Formula	Theory	Remark	Binding energy of the free neutral atom to the sheet (positive if bound) [eV]
an adatom of Al on free-standing monolayer GaTe	HSE06	the same atoms are lower as another defect; not checked against measurements	0.89
an adatom of Al on free-standing monolayer arsenene (buckled honeycomb)	HSE06	depends on the cell's size; not checked against measurements	1.44
free-standing 2H-MoTe₂ monolayer with an adsorbed B atom	rev-vdW-DF2	the same atoms are lower as another defect; not checked against measurements	2.77
an adatom of Ta on free-standing monolayer 2H-WS2	r2SCAN+rVV10	the same atoms are lower as another defect; not checked against measurements	2.58